revPBE+D3(BJ) gives ordered Ga0.5Al0.5N (space group P3m1, no. 156) (P3m1 order with 50% unlike pairs) (remark: doubtful: it includes the strain energy of another functional's geometry) an E_rel (reference: P3m1 ordering, 33% unlike pairs) of 0.992 meV atom⁻¹.
DFT-PBE gives MgCd2Se3 (space group P3m1, no. 156) (P3m1 order with 17% unlike pairs) an E_rel (reference: P3m1 ordering, 33% unlike pairs) of -0.567 meV atom⁻¹.
SCAN predicts that InGaAlP3 (space group P3m1, no. 156) (P3m1 order with 17% unlike pairs) (remark: doubtful: it includes the strain energy of another functional's geometry) has an E_rel (reference: P3m1 ordering, 33% unlike pairs) of -0.616 meV atom⁻¹.
DFT-r2SCAN gives MgZn2O3 (space group P3m1) (P3m1 order with 17% unlike pairs) (remark: doubtful: it includes the strain energy of another functional's geometry) an E_rel (reference: P3m1 ordering, 33% unlike pairs) of 1.864 meV atom⁻¹.